First-principles data

According to PBEsol, double perovskite OsLa2LiO6 has a volume of 12.3 Å³ per atom.